Simulation summary

## HfNb3C3 in Pm-3m
DFT-r2SCAN results
E_f: -0.60 eV per atom

## Zr14C10O2N3 in P-3m1
DFT-r2SCAN results
E_f: -1.47 eV per atom

## ScI2Cl in C2/m
r2SCAN+rVV10 results
E_f: -1.77 eV per atom

## HfTiW2C4 in P-3m1
DFT-r2SCAN results
E_f: -0.59 eV per atom

## Li2CaAl4Te8 in P-4
DFT-r2SCAN results
E_f: -0.84 eV per atom

## NaPd2 in Fd-3m
DFT-r2SCAN results
E_f: -0.18 eV per atom

## Ra3Ge2Si2Se in Pnma
r2SCAN+rVV10 results
E_f: -0.90 eV per atom

## CaSn2Sb2 in R-3m
DFT-r2SCAN results
E_f: -0.45 eV per atom

## Cu2GeI4 in P-3m1
DFT-r2SCAN results
E_f: -0.24 eV per atom

## MgHf7S12 in C2, no spin
DFT-r2SCAN results
E_f: -1.74 eV per atom

## In6RuSi2O8 in Fm-3m
DFT-r2SCAN results
E_f: -1.71 eV per atom

## Ni3Sn2Sb in P6/mmm
DFT-r2SCAN results
E_f: -0.13 eV per atom

## Mo2Ni3Ge in P63/mmc
DFT-r2SCAN results
E_f: -0.18 eV per atom

## ZnMoN2 in P63mc
DFT-r2SCAN results
E_f: -0.42 eV per atom

## GdCd7Zn8AsTe7Se8 in R3m
r2SCANh results
E_f: -0.77 eV per atom

## SrCaOBrCl in C2/m
DFT-r2SCAN results
E_f: -2.78 eV per atom

## Nb2SiS4F3 in R3m
vdW-DF3-opt2 results
E_f: -1.87 eV per atom

## AcAsS in Pnma
DFT-r2SCAN results
E_f: -1.90 eV per atom

## Ti6RhGa in P4/mmm
DFT-r2SCAN results
E_f: -0.34 eV per atom

## Ge11Si13As2S52 in P1
r2SCANh results
E_f: -0.54 eV per atom

## La3B3N in C2/m
DFT-r2SCAN results
E_f: -0.60 eV per atom

## IrPt3Si2 in I-42d
DFT-r2SCAN results
E_f: -0.79 eV per atom

## CuGaSiTe4 in I-4
DFT-HSE06 results
E_f: -0.28 eV per atom

## LaI2Br in Cmcm
r2SCAN+rVV10 results
E_f: -1.90 eV per atom